## Pd$_2$Ca$_6$O (P2$_1$/c, monoclinic)
r²SCAN results
volume: 26.0 Å³/atom

## MgCo2(PO4)2F2 (P-1)
r2SCAN+U results
volume: 11.4 Å³/atom

## Sr5Bi2Sb2 (Cmce)
r2SCAN+rVV10 results
volume: 36.1 Å³/atom

## K3LiZr2Te6 (C2/m)
r2SCAN+rVV10 results
volume: 32.2 Å³/atom

## RuFeTa$_6$ (I4/mmm, tetragonal)
r²SCAN results
volume: 16.6 Å³/atom

## AlGaNi$_2$La$_2$ (Pm, monoclinic)
r²SCAN results
volume: 19.9 Å³/atom

## Ga$_3$V (I4/mmm, tetragonal)
r²SCAN results
volume: 14.4 Å³/atom

## TiZr$_2$ScN$_4$ (P2/m, monoclinic)
r²SCAN results
volume: 11.2 Å³/atom

## AuPtF$_6$ (P$\bar{1}$, triclinic)
r²SCAN results
volume: 13.9 Å³/atom

## Sr5Mn2N6 (C2/c)
r²SCAN results
volume: 17.0 Å³/atom

## FeSc$_4$Ge$_8$ (Pmm2, orthorhombic)
r²SCAN results
volume: 17.9 Å³/atom

## Al$_3$FeLa (Pm$\bar{3}$m, cubic)
r²SCAN results
volume: 19.3 Å³/atom

## CsBa2At5 (Immm)
r2SCAN+rVV10 results
volume: 51.4 Å³/atom

## ZrNbCAs (P-3m1)
r²SCAN results
volume: 15.3 Å³/atom

## In$_3$V$_4$Ti$_2$C$_3$ (C2/c, monoclinic)
r²SCAN results
volume: 13.8 Å³/atom

## ScVAs (Pnma)
r²SCAN results
volume: 16.6 Å³/atom

## WTi$_2$P$_2$ (P4/mbm, tetragonal)
r²SCAN results
volume: 14.1 Å³/atom

## PtNiFe$_2$ (Pmmm, orthorhombic)
r²SCAN results
volume: 12.6 Å³/atom

## SbH$_4$PO$_4$F$_6$ (C2/c, monoclinic)
r2SCAN+rVV10 results
volume: 11.0 Å³/atom

## Cu$_3$CaBa$_2$O$_6$ (P4/mmm, tetragonal)
r2SCAN+U results
volume: 14.8 Å³/atom

## HfPdSr$_2$O$_6$ (P2$_1$/c, monoclinic)
r²SCAN results
volume: 12.8 Å³/atom

## Tl12PoS5 (C2/m)
r2SCAN+rVV10 results
volume: 31.2 Å³/atom

## Li2TaNbS4 (P-6m2)
r²SCAN results
volume: 15.8 Å³/atom

## Co4GaSb12 (Im-3)
r²SCAN results
volume: 22.2 Å³/atom

## Na3BaSr2Bi3 (Amm2)
r2SCAN+rVV10 results
volume: 34.1 Å³/atom

## SrAs (P-6m2)
r2SCAN+rVV10 results
volume: 30.7 Å³/atom

## C$_{11}$H$_{12}$N$_4$ (C2/c, monoclinic)
r2SCAN+rVV10 results
volume: 9.1 Å³/atom

## TlSbCl$_4$ (P2$_1$/c, monoclinic)
r2SCAN+rVV10 results
volume: 28.1 Å³/atom

## PdMgBa (P4/nmm, tetragonal)
r²SCAN results
volume: 28.5 Å³/atom

## Zn$_2$SrNaF$_8$ (I$\bar{4}$, tetragonal)
r²SCAN results
volume: 13.6 Å³/atom

## CoPaPN (P4/nmm, tetragonal)
r²SCAN results
volume: 14.2 Å³/atom

## In$_2$Mg$_3$I$_8$ (C2/m, monoclinic)
r2SCAN+rVV10 results
volume: 38.6 Å³/atom